DFT results

When an ilmenite NiTiO3(0001) slab (18.1-Å-thick slab) is calculated with DFT (PBEsol), the net magnetic moment is 0.39 μB/atom.
We ran r2SCAN meta-GGA on a 2H-ZnS(10-10) slab (6.6-Å-thick slab) and found that its surface energy is 0.48 J/m2.
We ran DFT (PBEsol) on Fe2Co3PdNi2 (Pmmm) and found that its net magnetic moment is 1.46 μB/atom.
We ran DFT (PBEsol) on a neutral C interstitial in orthorhombic Re2AlB2 (Cmmm, No. 65) (25-atom supercell, referenced to the pure elements) and found that its formation energy is 3.15 eV.
We ran PBE+D3(BJ) on As substituting for Se in HfTiS2Se2 (P2/m) (25% As) and found that its lattice constant a is 5.762 Å, its lattice constant b is 3.501 Å, its lattice constant c is 6.130 Å, its mean distance from the doped site to its 3 nearest neighbours is 2.625 Å and its change in volume per atom is -2.660 %.
When an isolated sheet of hexagonal TaSe2 (P6_3/mmc, No. 194) (1-layer) is calculated with r2SCAN+D3(BJ)-ATM+SOC, the density of states at the Fermi level is 0.742 states/eV per atom.
We ran DFT (PBE) on a tetragonal PrAg2Si2(100) slab (I4/mmm, No. 139) (4.2-Å-thick slab) and found that its work function is 3.77 eV.
When a monoclinic Al5InN6(010) slab (C2/m, No. 12) (8.9-Å-thick slab) is calculated with r2SCAN meta-GGA, the ionization energy is 4.60 eV.
When rock-salt TiN is calculated with RPBE, the density of states within about 0.2 eV of the Fermi level is 0.407 states/eV per atom and the mean Fermi velocity is 7.243 10⁵ m/s.
We ran r2SCAN meta-GGA on tetragonal LaBC (I4mm, No. 107) and found that its density is 4.706 g/cm³, its mean distance to the nearest neighbour is 1.800 Å, its mean distance from C to its nearest neighbour is 1.384 Å and its mean distance from B to its nearest neighbour is 1.384 Å.
When Al (Fm-3m) is calculated with DFT (PBE), the density of states within about 0.2 eV of the Fermi level is 0.406 states/eV per atom and the mean Fermi velocity is 14.30 10⁵ m/s.
When a rock-salt ScS(110) slab (10.9-Å-thick slab) is calculated with DFT (PBEsol), the mean distance to the nearest neighbour is 2.520 Å, the distance between the film's outermost nuclei is 9.311 Å and the shortest distance between two atoms is 2.431 Å.